DFT results

[r2SCAN] FeCo2Ga (Fm-3m), Ru substituting for Fe, 1 in 8: density of states within about 0.4 eV of the Fermi energy = 0.449 states/eV per atom, spin polarisation near the Fermi level = -17.16 %, total spin moment per cell = 41.11 μB, highest spin magnetic moment among all atomic sites = 2.976 μB